Simulation summary

Calculations on free carriers (electrons) in LaBS3 (Pna2_1, No. 33) with r²SCAN + SOC yield a thermoelectric power at 300 K and a carrier density of 1e+18 cm⁻³ of -721 μV/K, a thermoelectric power at 300 K and a carrier density of 1e+19 cm⁻³ of -522 μV/K, a thermoelectric power at 300 K and a carrier density of 1e+20 cm⁻³ of -326 μV/K and a thermoelectric power at 300 K and a carrier density of 1e+21 cm⁻³ of -135 μV/K. With HSE06 + SOC, we obtain for free carriers (electrons) in PtHg4 (Im-3m, No. 229) a thermoelectric power at 300 K and a carrier density of 1e+18 cm⁻³ of 18 μV/K, a thermoelectric power at 300 K and a carrier density of 1e+19 cm⁻³ of 18 μV/K, a thermoelectric power at 300 K and a carrier density of 1e+20 cm⁻³ of 18 μV/K and a thermoelectric power at 300 K and a carrier density of 1e+21 cm⁻³ of 8 μV/K.